DFT results

* Ca2MgPtPd [Imm2]: SevenNet-l3i5 (machine-learned potential) volume per atom 22.8 Å3/atom
* rhombohedral CHfNZr [R3m]: r²SCAN DOS within ~0.2 eV of EF 0.232 states/eV per atom, average vF 8.777 10⁵ m/s